First-principles data

- orthorhombic Sn2Ni3, r2SCAN structure, axes b < a < c: LAK + Boltzmann transport with a constant mean free path (remark: not checked against measurements) [ρ(B) − ρ(0)]/ρ(0) (orbital, B ⊥ J, mean of three axes, Bλ = 100 T nm) 4.5 %, [ρ(B) − ρ(0)]/ρ(0) (orbital, B ⊥ J, mean of three axes, Bλ = 1000 T nm) 81 %, longitudinal orbital MR ratio [ρ(B) − ρ(0)]/ρ(0) at Bℓ = 100 T nm, three-axis mean 2.3 %, longitudinal orbital MR ratio [ρ(B) − ρ(0)]/ρ(0) at Bℓ = 1000 T nm, three-axis mean 34 %
- LaNiSn2 [Cmcm], r2SCAN structure, axes a < c < b: LAK + Boltzmann transport with a constant mean free path (remark: not checked against measurements) [ρ(B) − ρ(0)]/ρ(0) (orbital, B ⊥ J, mean of three axes, Bλ = 100 T nm) 2.1 %, [ρ(B) − ρ(0)]/ρ(0) (orbital, B ⊥ J, mean of three axes, Bλ = 1000 T nm) 46 %, longitudinal orbital MR ratio [ρ(B) − ρ(0)]/ρ(0) at Bℓ = 100 T nm, three-axis mean 0.97 %, longitudinal orbital MR ratio [ρ(B) − ρ(0)]/ρ(0) at Bℓ = 1000 T nm, three-axis mean 18 %
- Y2Ni2Sn [Immm], r2SCAN structure, axes a < b < c: LAK + Boltzmann transport with a constant mean free path (remark: not checked against measurements) [ρ(B) − ρ(0)]/ρ(0) (orbital, B ⊥ J, mean of three axes, Bλ = 100 T nm) 1.6 %, [ρ(B) − ρ(0)]/ρ(0) (orbital, B ⊥ J, mean of three axes, Bλ = 1000 T nm) 46 %, longitudinal orbital MR ratio [ρ(B) − ρ(0)]/ρ(0) at Bℓ = 100 T nm, three-axis mean 0.67 %, longitudinal orbital MR ratio [ρ(B) − ρ(0)]/ρ(0) at Bℓ = 1000 T nm, three-axis mean 15 %
- Mn5Si3-type Zr5Si3 [P63/mcm], r2SCAN structure: HSE06 + Boltzmann transport with a constant mean free path (remark: not checked against measurements) [ρ(B) − ρ(0)]/ρ(0) (orbital, B ⊥ J, mean of three axes, Bλ = 100 T nm) 1.4 %, [ρ(B) − ρ(0)]/ρ(0) (orbital, B ⊥ J, mean of three axes, Bλ = 1000 T nm) 31 %, longitudinal orbital MR ratio [ρ(B) − ρ(0)]/ρ(0) at Bℓ = 100 T nm, three-axis mean 0.36 %, longitudinal orbital MR ratio [ρ(B) − ρ(0)]/ρ(0) at Bℓ = 1000 T nm, three-axis mean 8.2 %
- Y3Ag3Ga8 [Immm], r2SCAN structure, axes a < b < c: PBEsol + Boltzmann transport with a constant mean free path (remark: not checked against measurements) [ρ(B) − ρ(0)]/ρ(0) (orbital, B ⊥ J, mean of three axes, Bλ = 100 T nm) 3.7 %, [ρ(B) − ρ(0)]/ρ(0) (orbital, B ⊥ J, mean of three axes, Bλ = 1000 T nm) 78 %, longitudinal orbital MR ratio [ρ(B) − ρ(0)]/ρ(0) at Bℓ = 100 T nm, three-axis mean 1.7 %, longitudinal orbital MR ratio [ρ(B) − ρ(0)]/ρ(0) at Bℓ = 1000 T nm, three-axis mean 27 %
- Cu2TlSe2 [I4/mmm], r2SCAN structure: r²SCAN + Boltzmann transport with a constant mean free path (remark: not checked against measurements) [ρ(B) − ρ(0)]/ρ(0) (orbital, B ⊥ J, mean of three axes, Bλ = 100 T nm) 1.1 %, [ρ(B) − ρ(0)]/ρ(0) (orbital, B ⊥ J, mean of three axes, Bλ = 1000 T nm) 40 %, longitudinal orbital MR ratio [ρ(B) − ρ(0)]/ρ(0) at Bℓ = 100 T nm, three-axis mean 0.63 %, longitudinal orbital MR ratio [ρ(B) − ρ(0)]/ρ(0) at Bℓ = 1000 T nm, three-axis mean 22 %
- La4Si4I3 [C2/m], r2SCAN structure, axes b < c < a: HSE06 + Boltzmann transport with a constant mean free path (remark: not checked against measurements; without dispersion, so weakly bound layers or chains may lie too far apart) [ρ(B) − ρ(0)]/ρ(0) (orbital, B ⊥ J, mean of three axes, Bλ = 100 T nm) 5.2 %, [ρ(B) − ρ(0)]/ρ(0) (orbital, B ⊥ J, mean of three axes, Bλ = 1000 T nm) 120 %, longitudinal orbital MR ratio [ρ(B) − ρ(0)]/ρ(0) at Bℓ = 100 T nm, three-axis mean 3.4 %, longitudinal orbital MR ratio [ρ(B) − ρ(0)]/ρ(0) at Bℓ = 1000 T nm, three-axis mean 45 %
- S-phase MgCuAl2, r2SCAN structure, axes a < c < b: LAK + Boltzmann transport with a constant mean free path (remark: not checked against measurements) [ρ(B) − ρ(0)]/ρ(0) (orbital, B ⊥ J, mean of three axes, Bλ = 100 T nm) 1.8 %, [ρ(B) − ρ(0)]/ρ(0) (orbital, B ⊥ J, mean of three axes, Bλ = 1000 T nm) 35 %, longitudinal orbital MR ratio [ρ(B) − ρ(0)]/ρ(0) at Bℓ = 100 T nm, three-axis mean 0.96 %, longitudinal orbital MR ratio [ρ(B) − ρ(0)]/ρ(0) at Bℓ = 1000 T nm, three-axis mean 18 %
- IrYGe [Pnma], r2SCAN structure, axes b < a < c: HSE06 + Boltzmann transport with a constant mean free path (remark: not checked against measurements) [ρ(B) − ρ(0)]/ρ(0) (orbital, B ⊥ J, mean of three axes, Bλ = 100 T nm) 0.88 %, [ρ(B) − ρ(0)]/ρ(0) (orbital, B ⊥ J, mean of three axes, Bλ = 1000 T nm) 41 %, longitudinal orbital MR ratio [ρ(B) − ρ(0)]/ρ(0) at Bℓ = 100 T nm, three-axis mean 0.35 %, longitudinal orbital MR ratio [ρ(B) − ρ(0)]/ρ(0) at Bℓ = 1000 T nm, three-axis mean 13 %
- PdMg2La [Cmcm], r2SCAN structure, axes a < c < b: r²SCAN with spin–orbit coupling + Boltzmann transport with a constant mean free path (remark: not checked against measurements) [ρ(B) − ρ(0)]/ρ(0) (orbital, B ⊥ J, mean of three axes, Bλ = 100 T nm) 3.8 %, [ρ(B) − ρ(0)]/ρ(0) (orbital, B ⊥ J, mean of three axes, Bλ = 1000 T nm) 100 %, longitudinal orbital MR ratio [ρ(B) − ρ(0)]/ρ(0) at Bℓ = 100 T nm, three-axis mean 1.8 %, longitudinal orbital MR ratio [ρ(B) − ρ(0)]/ρ(0) at Bℓ = 1000 T nm, three-axis mean 27 %
- PbPdCa [Pnma], r2SCAN structure, axes b < a < c: PBEsol + Boltzmann transport with a constant mean free path (remark: not checked against measurements) [ρ(B) − ρ(0)]/ρ(0) (orbital, B ⊥ J, mean of three axes, Bλ = 100 T nm) 2.7 %, [ρ(B) − ρ(0)]/ρ(0) (orbital, B ⊥ J, mean of three axes, Bλ = 1000 T nm) 50 %, longitudinal orbital MR ratio [ρ(B) − ρ(0)]/ρ(0) at Bℓ = 100 T nm, three-axis mean 1.0 %, longitudinal orbital MR ratio [ρ(B) − ρ(0)]/ρ(0) at Bℓ = 1000 T nm, three-axis mean 17 %
- AlBaGe [P-6m2], r2SCAN structure: PBEsol + Boltzmann transport with a constant mean free path (remark: not checked against measurements; the lattice has imaginary phonons at 295 K in one or more functionals) [ρ(B) − ρ(0)]/ρ(0) (orbital, B ⊥ J, mean of three axes, Bλ = 100 T nm) 0.49 %, [ρ(B) − ρ(0)]/ρ(0) (orbital, B ⊥ J, mean of three axes, Bλ = 1000 T nm) 28 %, longitudinal orbital MR ratio [ρ(B) − ρ(0)]/ρ(0) at Bℓ = 100 T nm, three-axis mean 0.26 %, longitudinal orbital MR ratio [ρ(B) − ρ(0)]/ρ(0) at Bℓ = 1000 T nm, three-axis mean 13 %
- Ir2CaB2 [Fddd], r2SCAN structure, axes a < b < c: LAK + Boltzmann transport with a constant mean free path (remark: not checked against measurements) [ρ(B) − ρ(0)]/ρ(0) (orbital, B ⊥ J, mean of three axes, Bλ = 100 T nm) 1.5 %, [ρ(B) − ρ(0)]/ρ(0) (orbital, B ⊥ J, mean of three axes, Bλ = 1000 T nm) 52 %, longitudinal orbital MR ratio [ρ(B) − ρ(0)]/ρ(0) at Bℓ = 100 T nm, three-axis mean 0.77 %, longitudinal orbital MR ratio [ρ(B) − ρ(0)]/ρ(0) at Bℓ = 1000 T nm, three-axis mean 14 %
- Ba3Sn5 [Cmcm], r2SCAN structure, axes b < a < c: r²SCAN with spin–orbit coupling + Boltzmann transport with a constant mean free path (remark: not checked against measurements) [ρ(B) − ρ(0)]/ρ(0) (orbital, B ⊥ J, mean of three axes, Bλ = 100 T nm) 3.2 %, [ρ(B) − ρ(0)]/ρ(0) (orbital, B ⊥ J, mean of three axes, Bλ = 1000 T nm) 86 %, longitudinal orbital MR ratio [ρ(B) − ρ(0)]/ρ(0) at Bℓ = 100 T nm, three-axis mean 1.3 %, longitudinal orbital MR ratio [ρ(B) − ρ(0)]/ρ(0) at Bℓ = 1000 T nm, three-axis mean 25 %
- B2 RhSc [Pm-3m], r2SCAN structure: LAK + Boltzmann transport with a constant mean free path (remark: not checked against measurements) [ρ(B) − ρ(0)]/ρ(0) (orbital, B ⊥ J, mean of three axes, Bλ = 100 T nm) 2.8 %, [ρ(B) − ρ(0)]/ρ(0) (orbital, B ⊥ J, mean of three axes, Bλ = 1000 T nm) 63 %, longitudinal orbital MR ratio [ρ(B) − ρ(0)]/ρ(0) at Bℓ = 100 T nm, three-axis mean 0.29 %, longitudinal orbital MR ratio [ρ(B) − ρ(0)]/ρ(0) at Bℓ = 1000 T nm, three-axis mean 2.5 %
- CsCl-type OsSi, r2SCAN structure: LAK + Boltzmann transport with a constant mean free path (remark: not checked against measurements) [ρ(B) − ρ(0)]/ρ(0) (orbital, B ⊥ J, mean of three axes, Bλ = 100 T nm) 2.3 %, [ρ(B) − ρ(0)]/ρ(0) (orbital, B ⊥ J, mean of three axes, Bλ = 1000 T nm) 48 %, longitudinal orbital MR ratio [ρ(B) − ρ(0)]/ρ(0) at Bℓ = 100 T nm, three-axis mean 1.2 %, longitudinal orbital MR ratio [ρ(B) − ρ(0)]/ρ(0) at Bℓ = 1000 T nm, three-axis mean 18 %
- orthorhombic NbSrO3, r2SCAN structure, axes a < c < b: r²SCAN with spin–orbit coupling + Boltzmann transport with a constant mean free path (remark: not checked against measurements) [ρ(B) − ρ(0)]/ρ(0) (orbital, B ⊥ J, mean of three axes, Bλ = 100 T nm) 1.0 %, [ρ(B) − ρ(0)]/ρ(0) (orbital, B ⊥ J, mean of three axes, Bλ = 1000 T nm) 18 %, longitudinal orbital MR ratio [ρ(B) − ρ(0)]/ρ(0) at Bℓ = 100 T nm, three-axis mean 0.17 %, longitudinal orbital MR ratio [ρ(B) − ρ(0)]/ρ(0) at Bℓ = 1000 T nm, three-axis mean 3.9 %
- Sc2BC2 [I4/mmm], r2SCAN structure: LAK + Boltzmann transport with a constant mean free path (remark: not checked against measurements) [ρ(B) − ρ(0)]/ρ(0) (orbital, B ⊥ J, mean of three axes, Bλ = 100 T nm) 0.52 %, [ρ(B) − ρ(0)]/ρ(0) (orbital, B ⊥ J, mean of three axes, Bλ = 1000 T nm) 14 %, longitudinal orbital MR ratio [ρ(B) − ρ(0)]/ρ(0) at Bℓ = 100 T nm, three-axis mean 0.24 %, longitudinal orbital MR ratio [ρ(B) − ρ(0)]/ρ(0) at Bℓ = 1000 T nm, three-axis mean 8.7 %
- D022-Ga3Ti, r2SCAN structure: PBEsol + Boltzmann transport with a constant mean free path (remark: not checked against measurements) [ρ(B) − ρ(0)]/ρ(0) (orbital, B ⊥ J, mean of three axes, Bλ = 100 T nm) 0.54 %, [ρ(B) − ρ(0)]/ρ(0) (orbital, B ⊥ J, mean of three axes, Bλ = 1000 T nm) 23 %, longitudinal orbital MR ratio [ρ(B) − ρ(0)]/ρ(0) at Bℓ = 100 T nm, three-axis mean 0.25 %, longitudinal orbital MR ratio [ρ(B) − ρ(0)]/ρ(0) at Bℓ = 1000 T nm, three-axis mean 9.3 %
- TlPt5Si [P4/mmm], r2SCAN structure: r²SCAN with spin–orbit coupling + Boltzmann transport with a constant mean free path (remark: not checked against measurements) [ρ(B) − ρ(0)]/ρ(0) (orbital, B ⊥ J, mean of three axes, Bλ = 100 T nm) 1.2 %, [ρ(B) − ρ(0)]/ρ(0) (orbital, B ⊥ J, mean of three axes, Bλ = 1000 T nm) 38 %, longitudinal orbital MR ratio [ρ(B) − ρ(0)]/ρ(0) at Bℓ = 100 T nm, three-axis mean 0.34 %, longitudinal orbital MR ratio [ρ(B) − ρ(0)]/ρ(0) at Bℓ = 1000 T nm, three-axis mean 10 %
- full-Heusler GaNbNi2, r2SCAN structure: LAK + Boltzmann transport with a constant mean free path (remark: not checked against measurements; the lattice has imaginary phonons at 295 K in one or more functionals) [ρ(B) − ρ(0)]/ρ(0) (orbital, B ⊥ J, mean of three axes, Bλ = 100 T nm) 0.57 %, [ρ(B) − ρ(0)]/ρ(0) (orbital, B ⊥ J, mean of three axes, Bλ = 1000 T nm) 34 %, longitudinal orbital MR ratio [ρ(B) − ρ(0)]/ρ(0) at Bℓ = 100 T nm, three-axis mean 0.19 %, longitudinal orbital MR ratio [ρ(B) − ρ(0)]/ρ(0) at Bℓ = 1000 T nm, three-axis mean 3.7 %
- CsCl-type LiPd [Pm-3m], r2SCAN structure: r²SCAN + Boltzmann transport with a constant mean free path (remark: not checked against measurements) [ρ(B) − ρ(0)]/ρ(0) (orbital, B ⊥ J, mean of three axes, Bλ = 100 T nm) 0.22 %, [ρ(B) − ρ(0)]/ρ(0) (orbital, B ⊥ J, mean of three axes, Bλ = 1000 T nm) 4.1 %, longitudinal orbital MR ratio [ρ(B) − ρ(0)]/ρ(0) at Bℓ = 100 T nm, three-axis mean 0.023 %, longitudinal orbital MR ratio [ρ(B) − ρ(0)]/ρ(0) at Bℓ = 1000 T nm, three-axis mean 0.65 %
- Ga4La3Cl [I4/mcm], r2SCAN structure: PBEsol + Boltzmann transport with a constant mean free path (remark: not checked against measurements) [ρ(B) − ρ(0)]/ρ(0) (orbital, B ⊥ J, mean of three axes, Bλ = 100 T nm) 3.1 %, [ρ(B) − ρ(0)]/ρ(0) (orbital, B ⊥ J, mean of three axes, Bλ = 1000 T nm) 86 %, longitudinal orbital MR ratio [ρ(B) − ρ(0)]/ρ(0) at Bℓ = 100 T nm, three-axis mean 0.84 %, longitudinal orbital MR ratio [ρ(B) − ρ(0)]/ρ(0) at Bℓ = 1000 T nm, three-axis mean 13 %
- HfCu2P2 [P-3m1], r2SCAN structure: r²SCAN + Boltzmann transport with a constant mean free path (remark: not checked against measurements) [ρ(B) − ρ(0)]/ρ(0) (orbital, B ⊥ J, mean of three axes, Bλ = 100 T nm) 2.6 %, [ρ(B) − ρ(0)]/ρ(0) (orbital, B ⊥ J, mean of three axes, Bλ = 1000 T nm) 94 %, longitudinal orbital MR ratio [ρ(B) − ρ(0)]/ρ(0) at Bℓ = 100 T nm, three-axis mean 1.1 %, longitudinal orbital MR ratio [ρ(B) − ρ(0)]/ρ(0) at Bℓ = 1000 T nm, three-axis mean 28 %